Simulation summary

| compound | system | functional | remark | result |
|---|---|---|---|---|
| hydroxylated w-ZnO(0001) with a bridging OH coverage of 5.6 nm⁻² | Sn atom (in C3H10NOSn; bonded to O, C and N, and to 2 O of the surface) of the adsorbed product of the step O-SnMe(NMe2)2* + H2O → O-SnMe(NMe2)(OH)* + HNMe2 (earlier: SnMe(NMe2)3 binds at O-H and loses NMe2 as HNMe2), at a coverage of 0.92/nm² | HSE06 ΔSCF on r²SCAN+rVV10 geometries | not checked against measurements; the slab has an unscreened polarization field; the product may have lower forms | core-level Sn 3d5/2 binding-energy shift (relative to Sn bonded to 3 N and C in gaseous SnMe(NMe2)3) -2.01 eV |
| α-cristobalite SiO₂(101) surface with 2.4 OSi(CH3)3 and 2.4 OH groups per nm² | Sn atom (bonded to 4 Cl, and to O of the surface) of intact adsorbed SnCl4, at a coverage of 0.61/nm² | r²SCAN ΔSCF on r²SCAN+rVV10 geometries | not checked against measurements; one of several forms of this termination; less sure, as electrons probably drifted into a level that the hole pulls down | ΔE_B(Sn 3d5/2) relative to Sn bound to 4 Cl in SnCl₄(g) -1.75 eV; electronic relaxation part of the tin 3d5/2 XPS shift, referenced to Sn attached to 4 Cl in SnCl₄ vapour -0.93 eV |
| OH/H-terminated Si(100)-(2×1) (one of each per dimer, all OH on the same side of the dimer row) | Sn atom (in Cl3Sn; bonded to 3 Cl, and to Si of the surface) of reacted SnCl4 (split into Cl3Sn (on Si) and Cl (on Si)), at a coverage of 0.85/nm² | HSE06 ΔSCF on r²SCAN+rVV10 geometries | not checked against measurements; the surface is metastable, as it has a lower form; other products may be lower; less sure, as electrons probably drifted into a level that the hole pulls down | ΔE_B(Sn 3d5/2) relative to Sn bound to 4 Cl in SnCl₄(g) -3.34 eV |
| amorphous InGaZnO4 with 6.9 OH per nm² | Sn atom (in C2H7O3Sn; bonded to 3 O, and to 2 O of the surface) of the adsorbed product of the step O-Sn(OMe)3* + H2O → O-Sn(OH)(OMe)2* + MeOH (earlier: Sn(OMe)4 monomer binds at O-H and loses OMe as MeOH), coverage 0.86 per nm² | PBEsol ΔSCF on r²SCAN+rVV10 geometries | not checked against measurements; one small patch, and a learned potential made the glass; the surface is metastable, as it has a lower form; the product may have lower forms | core-level Sn 3d5/2 binding-energy shift (relative to Sn bonded to 4 O in gaseous Sn(OMe)4) -1.13 eV |